Ba2TiFeO6 [P4/mmm, no. 123], constrained to the Sr2TiFeO6 lattice
functional: PBEsol
average nearest-neighbor distance ⟨dNN⟩: 2.055 Å
mean distance between the barium site and the 12 closest atoms: 2.714 Å

Ru3Co2Cu [Pm, no. 6], -3% [010] uniaxial strain
functional: PBE
near-Fermi-level density of states (DOS, window half-width ≈ 0.2 eV): 1.277 states/eV per atom
spin polarization near EF: -21.32 %
maximum site-projected spin moment: 1.361 μ_B
strain-induced change in total energy: 10.79 meV atom⁻¹
stress along the uniaxial loading direction (positive for tension): -9.670 GPa

NiAl7 [P-6m2, no. 187]
functional: BLYP
near-Fermi-level density of states (DOS, window half-width ≈ 0.2 eV): 0.421 states/eV per atom

Sc3Ga2Al3N8 [Cm, no. 8]
functional: r2SCAN
theoretical energy band gap: 1.93 eV

B2 YZn [Pm-3m, no. 221], under biaxial strain of +2% in the (111) plane
functional: PET-MAD-S 1.6 (machine-learned potential)
lowest q = 0 optical phonon frequency ν_opt (minus sign if imaginary): 129.2 cm^-1

AuMg3 [P63/mmc]
functional: LDA (VWN)
remark: doubtful
near-Fermi-level density of states (DOS, window half-width ≈ 0.2 eV): 0.301 states/eV per atom

GaSc4N5 [I4/m, no. 87]
functional: PBEsol
static relative permittivity: 65.9

YAlO3 [R32]
functional: PBE
lowest q = 0 optical phonon frequency ν_opt (minus sign if imaginary): 123.7 cm^-1